DFT results

* Ge5Si9C2 (Pmm2), neutral Cu interstitial, 32-atom cell, from the pure elements: LDA (remark: doubtful: it includes the strain energy of another functional's geometry) formation energy E$_f$ 1.37 eV
* Al$_2$BP$_3$ (No. 8), Al$_{\mathrm{P}}^{×}$ (site 2 of 6), 72-atom cell, from the pure elements: PET-OMat-S (machine-learned potential) formation energy E$_f$ 2.68 eV
* ScVP$_2$O$_8$ (No. 12), v$_{\mathrm{O}}^{×}$ (site 3 of 3), 36-atom cell, from the pure elements: BLYP (remark: doubtful: it includes the strain energy of another functional's geometry) formation energy E$_f$ 4.61 eV
* TaRh$_7$ (No. 225), O$_{\mathrm{i}}^{×}$, 32-atom cell, Rh-rich: PBEsol formation energy E$_f$ 0.56 eV
* KCdCO$_3$F (No. 188), V$_{\mathrm{F}}^{×}$, 42-atom cell, from the pure elements: r2SCAN formation energy E$_f$ 5.42 eV
* CsRb$_3$K$_2$Bi$_2$ (No. 156), Cs$_{\mathrm{K}}^{×}$ (next to 3 Bi, 3 Cs and 3 Rb), 32-atom cell, from the pure elements: HSE06 formation energy E$_f$ 0.24 eV
* Hg$_3$ZnSe$_2$Te$_2$ (No. 160), Hg$_{\mathrm{Se}}^{×}$ (next to 1 Hg and 3 Zn), 32-atom cell, from the pure elements: r2SCAN formation energy E$_f$ 2.45 eV
* Ti$_5$Ge$_3$ (No. 69), V$_{\mathrm{Ge}}^{×}$ (10-fold site), 32-atom cell, Ti-rich: HSE06 (remark: doubtful: it includes the strain energy of another functional's geometry) formation energy E$_f$ 2.98 eV
* Ti$_4$GaAlN$_2$ (No. 187), V$_{\mathrm{Ti}}^{×}$ (site 1 of 2), 32-atom cell, from the pure elements: SevenNet-0 (machine-learned potential) formation energy E$_f$ 3.37 eV
* YTlGeBr$_6$ (No. 149), Tl$_{\mathrm{i}}^{×}$, 27-atom cell, from the pure elements: PBEsol formation energy E$_f$ 1.48 eV
* HfPdNiAl (No. 187), Ni$_{\mathrm{Hf}}^{×}$ (14-fold site), 32-atom cell, from the pure elements: LDA (remark: doubtful: it includes the strain energy of another functional's geometry) formation energy E$_f$ 2.90 eV
* HfTi2SiO8 (P2/m), neutral O vacancy (next to 2 Hf and 1 Ti), 48-atom cell, from the pure elements: PBEsol (remark: doubtful) formation energy E$_f$ 5.92 eV
* U$_2$PtC$_2$ (No. 139), V$_{\mathrm{U}}^{×}$, 25-atom cell, from the pure elements: SevenNet-l3i5 (machine-learned potential) formation energy E$_f$ 3.02 eV
* MnNi$_5$P (No. 123), Ni$_{\mathrm{i}}^{×}$, 28-atom cell, from the pure elements: PET-OMat-S (machine-learned potential) formation energy E$_f$ 0.82 eV
* TiW (No. 59), Ti$_{\mathrm{W}}^{×}$ (next to 12 Ti and 2 W), 32-atom cell, Ti-rich: PET-OMat-S (machine-learned potential) formation energy E$_f$ 0.31 eV
* RbMg$_4$P$_2$As (No. 123), V$_{\mathrm{Mg}}^{×}$, 32-atom cell, from the pure elements: PET-OMat-S (machine-learned potential) formation energy E$_f$ 2.70 eV
* TaSn4S7Se3 (P3m1), neutral S interstitial, 45-atom cell, from the pure elements: LDA (remark: doubtful: it includes the strain energy of another functional's geometry) formation energy E$_f$ 0.98 eV
* Ba$_3$Sr (No. 63), V$_{\mathrm{Ba}}^{×}$ (next to 8 Ba), 32-atom cell, Sr-rich: r2SCAN formation energy E$_f$ 1.03 eV
* Hf2Ti4In2C (I4/mmm), neutral In-on-Ti antisite, 36-atom cell, from the pure elements: r²SCAN+SOC (remark: doubtful: it includes the strain energy of another functional's geometry) formation energy E$_f$ 1.06 eV
* Ti$_4$N$_3$ (No. 139), V$_{\mathrm{Ti}}^{×}$ (5-fold site), 35-atom cell, Ti-rich: r2SCAN formation energy E$_f$ 4.13 eV
* WMo9Ge4Si2 (P1), neutral Mo vacancy (site 5 of 8), 32-atom cell, from the pure elements: HSE06 (remark: doubtful: it includes the strain energy of another functional's geometry) formation energy E$_f$ 1.55 eV
* Ti$_3$SnN (No. 63), V$_{\mathrm{Sn}}^{×}$, 30-atom cell, from the pure elements: r2SCAN formation energy E$_f$ 2.80 eV
* PbP$_2$O$_6$ (No. 14), H$_{\mathrm{i}}^{×}$, 72-atom cell, from the pure elements: vdW-DF (remark: doubtful: it includes the strain energy of another functional's geometry) formation energy E$_f$ 2.46 eV
* V$_2$MoCo (No. 225), v$_{\mathrm{Mo}}^{×}$, 32-atom cell, from the pure elements: r2SCAN formation energy E$_f$ 2.00 eV